Calculated properties

Formula, Space group, Theory, Remark, "E_mix (ref. PtCl₃I and PtBr₃I, both C2/m) [meV atom⁻¹]"
Pt₂BrCl₅I₂, "Cm, #8", HISS+SOC, doubtful: it includes the strain energy of another functional's geometry, -12.38